HSE06 on r²SCAN geometries gives an In atom (neighbours O at 2.08, 2.15, 2.18 and 2.38 Å; nearest metal Ga at 2.99 Å; 1.13 Å from the defect) with the most spin in its sphere at an O vacancy (charge +1; the missing O was bonded to 2 In and 1 Ga; nearest metals In at 1.1 Å, In at 2.4 Å, Ga at 2.9 Å, Ga at 3.3 Å and Zn at 3.7 Å) in a-InGaZnO4 cooled at a rate of 270 × 10¹² K/s (remark: not checked against measurements; a learned potential made the glass; the structure isn't a minimum in HSE06; this method's Ga and In couplings were 30 to 70% too small in two measured radicals; the isotropic part lacks core polarization; this form is never the stable one in HSE06) an isotropic hyperfine constant A_iso of ¹¹⁵In of 3365 MHz, a principal hyperfine parameter Aii of ¹¹⁵In (smallest in magnitude) of 3299 MHz, an A_mid(¹¹⁵In) (hyperfine principal value of intermediate magnitude) of 3303 MHz and a ¹¹⁵In hyperfine coupling tensor principal component (largest in magnitude) of 3494 MHz.